formula	space group	system	theory	remark	result
amorphous indium gallium oxide with an atomic In:Ga ratio of 1:5	-	O atom (bonded to 3 Ga; 3.85 Å from the defect) at an O vacancy (charge 0; the missing O was bonded to 3 Ga; nearest metals Ga at 1.5 Å, Ga at 2.0 Å, Ga at 2.1 Å, In at 3.5 Å and Ga at 3.7 Å)	LAK on r2SCAN geometries	such values missed their lab check; a learned potential made the glass	C_Q (e²qQ/h) of ¹⁷O 5.49 MHz
Mn_Ni defect at the Σ9 (221)[1-10] symmetric tilt GB in CsCl-type NiAl	-	4.06 solute atoms/nm²	DFT (LDA)	a lower structure may exist	local magnetic moment on the Mn solute 2.31 μ_B
initially bare monoclinic HfO2(-111), then modified (O replaced by 2 F: 1.5 per nm²)	-	recoil ejection of HfF from the surface, kick along the outward normal to the group HfF as a whole with ligands that it shared with its neighbours, which has 6 Hf-O and 1 F-Hf bonds to the surface and whose Hf lies 1.93 Å below the highest atom, 1.31 nm² cell at 0 K	HSE06 on r2SCAN geometries	not checked against measurements	single-point removal energy of neutral HfF with no geometry optimization 21.36 eV
1T-HfS2	-	interstitial Pt atom (Pt_i)	hybrid DFT (HSE06)	a lower state may be missing; not converged with the cell's size; spin-orbit coupling matters here, and is left out; less sure for a partly filled d or f shell; this method missed its lab check	charge-state transition level (3+/2+) referenced to the VBM 0.44 eV; charge-state transition level (3+/2+) under the CBM 1.42 eV
decomposition of surface-bound CH3C(O)O to surface-bound CH2C(O)O and hydrogen adatom on Ir(100)	-	-	rev-vdW-DF2	not checked against measurements	reaction energy relative to isolated adsorbed species, without coadsorbate interactions -0.09 eV
Rh	Fm-3m	interstitial C paired with interstitial O, supercell with 108 lattice sites	RPBE on rescaled r2SCAN geometries	not checked against measurements; may not be converged with the cell's size; only an order of magnitude, with no vibrational entropy	log10 of the equilibrium association constant K = [XY]/([X][Y]) in dilute solution at 100 °C (pair and free-solute concentrations per host atom) 1.4; log10 of the equilibrium association constant K = [XY]/([X][Y]) in dilute solution at 400 °C (pair and free-solute concentrations per host atom) 1.3
SiMe3(NMe2) adsorbed on 4H-SiC(000-1), with one H on each top C atom	-	associative (non-dissociative) adsorption at 1.02 nm⁻²	r2SCAN+rVV10	not checked against measurements	energy of adsorption, negative when adsorption is favorable -0.50 eV
Ru/o-ZrO2/Ru stack in short circuit ((111)-oriented Pca2_1 film, (0001)-oriented metal)	-	6 cation planes thick, hcp Ru strained to fit the film, abrupt single-domain model, polarization counted from cubic fluorite, with 1 O removed for each outermost cation at its top interface, polarized toward the top interface	RPBE on r2SCAN+rVV10 geometries	not checked against measurements	change in conduction band offset at the top electrode relative to the stoichiometric interface -0.58 eV